Relaxed structures from a DFT study of the reaction Ir(C2H4)2(acac)* → Ir(C2H4)(acac)* + C2H4* on Ir(111) precovered with 7.4 Si per nm²

They can include metastable forms and reference structures, such as a clean host or a free molecule. Learned potentials proposed many of the starting structures, and made any amorphous part.

A slab (Ir150Si12), relaxed in rev-vdW-DF2 with the first 100 atoms held:
162
Lattice="13.643 0 0 -6.8215 11.8152 0 0 0 32.5" pbc="T T F"
Ir 1.364 0.788 6
Ir 4.093 0.788 6
Ir 6.821 0.788 6
Ir 9.55 0.788 6
Ir 12.279 0.788 6
Ir 0 3.151 6
Ir 2.729 3.151 6
Ir 5.457 3.151 6
Ir 8.186 3.151 6
Ir 10.914 3.151 6
Ir -1.364 5.514 6
Ir 1.364 5.514 6
Ir 4.093 5.514 6
Ir 6.822 5.514 6
Ir 9.55 5.514 6
Ir -2.729 7.877 6
Ir 0 7.877 6
Ir 2.729 7.877 6
Ir 5.457 7.877 6
Ir 8.186 7.877 6
Ir -4.093 10.24 6
Ir -1.364 10.24 6
Ir 1.364 10.24 6
Ir 4.093 10.24 6
Ir 6.822 10.24 6
Ir 0 0 8.228
Ir 2.729 0 8.228
Ir 5.457 0 8.228
Ir 8.186 0 8.228
Ir 10.914 0 8.228
Ir -1.364 2.363 8.228
Ir 1.364 2.363 8.228
Ir 4.093 2.363 8.228
Ir 6.822 2.363 8.228
Ir 9.55 2.363 8.228
Ir -2.729 4.726 8.228
Ir 0 4.726 8.228
Ir 2.729 4.726 8.228
Ir 5.457 4.726 8.228
Ir 8.186 4.726 8.228
Ir -4.093 7.089 8.228
Ir -1.364 7.089 8.228
Ir 1.364 7.089 8.228
Ir 4.093 7.089 8.228
Ir 6.821 7.089 8.228
Ir -5.457 9.452 8.228
Ir -2.729 9.452 8.228
Ir 0 9.452 8.228
Ir 2.729 9.452 8.228
Ir 5.457 9.452 8.228
Ir 0 1.575 10.456
Ir 2.729 1.575 10.456
Ir 5.457 1.575 10.456
Ir 8.186 1.575 10.456
Ir 10.914 1.575 10.456
Ir -1.364 3.938 10.456
Ir 1.364 3.938 10.456
Ir 4.093 3.938 10.456
Ir 6.822 3.938 10.456
Ir 9.55 3.938 10.456
Ir -2.729 6.301 10.456
Ir 0 6.301 10.456
Ir 2.729 6.301 10.456
Ir 5.457 6.301 10.456
Ir 8.186 6.301 10.456
Ir -4.093 8.665 10.456
Ir -1.364 8.665 10.456
Ir 1.364 8.665 10.456
Ir 4.093 8.665 10.456
Ir 6.821 8.665 10.456
Ir -5.457 11.027 10.456
Ir -2.729 11.027 10.456
Ir 0 11.027 10.456
Ir 2.729 11.027 10.456
Ir 5.457 11.027 10.456
Ir 1.364 0.788 12.684
Ir 4.093 0.788 12.684
Ir 6.821 0.788 12.684
Ir 9.55 0.788 12.684
Ir 12.279 0.788 12.684
Ir 0 3.151 12.684
Ir 2.729 3.151 12.684
Ir 5.457 3.151 12.684
Ir 8.186 3.151 12.684
Ir 10.914 3.151 12.684
Ir -1.364 5.514 12.684
Ir 1.364 5.514 12.684
Ir 4.093 5.514 12.684
Ir 6.822 5.514 12.684
Ir 9.55 5.514 12.684
Ir -2.729 7.877 12.684
Ir 0 7.877 12.684
Ir 2.729 7.877 12.684
Ir 5.457 7.877 12.684
Ir 8.186 7.877 12.684
Ir -4.093 10.24 12.684
Ir -1.364 10.24 12.684
Ir 1.364 10.24 12.684
Ir 4.093 10.24 12.684
Ir 6.822 10.24 12.684
Ir 2.737 0.003 14.893
Ir 5.451 0.001 14.905
Ir 8.183 0.002 14.902
Ir 10.919 0.001 14.892
Ir 1.365 2.352 14.865
Ir 4.088 2.362 14.909
Ir 6.824 2.359 14.884
Ir 9.555 2.364 14.887
Ir 12.271 2.356 14.913
Ir -2.722 4.727 14.903
Ir 0.001 4.726 14.913
Ir 2.725 4.721 14.915
Ir 5.467 4.725 14.887
Ir 8.181 4.728 14.903
Ir -1.365 7.093 14.885
Ir 1.375 7.082 14.924
Ir 4.099 7.099 14.871
Ir 6.822 7.087 14.908
Ir 9.545 7.09 14.886
Ir -5.456 9.449 14.908
Ir 0.005 9.449 14.887
Ir -2.728 9.451 14.885
Ir 2.719 9.451 14.905
Ir 5.461 9.456 14.888
Ir 6.812 11.809 14.908
Ir 2.686 1.573 17.119
Ir 8.188 1.603 17.128
Ir 10.879 1.556 17.12
Ir 1.354 3.935 17.135
Ir 6.802 3.92 17.129
Ir -2.752 6.324 17.148
Ir 2.743 6.301 17.149
Ir 5.401 6.289 17.138
Ir 4.114 8.644 17.134
Ir -4.069 8.659 17.124
Ir -1.365 8.685 17.13
Ir 1.325 8.657 17.134
Ir -2.748 11.012 17.129
Ir 5.421 11.007 17.116
Ir 0.032 1.599 17.185
Ir 5.475 1.605 17.17
Ir -1.358 3.942 17.194
Ir 9.542 3.916 17.17
Ir 4.115 3.984 17.155
Ir 0.032 6.295 17.218
Ir 8.205 6.32 17.171
Ir 6.786 8.676 17.169
Ir -5.429 11.048 17.197
Ir -0.019 10.997 17.173
Ir 2.747 11.048 17.187
Si 3.975 2.422 18.939
Si 2.721 9.324 18.94
Si 8.183 0.112 18.987
Si 12.167 2.278 18.989
Si 8.082 4.675 19
Si -2.753 4.786 19.041
Si 1.497 5.44 18.988
Si 6.699 7.051 18.991
Si -1.349 7.202 18.992
Si -5.342 9.377 18.999
Si 6.711 11.731 18.985
Si -1.461 11.784 18.988
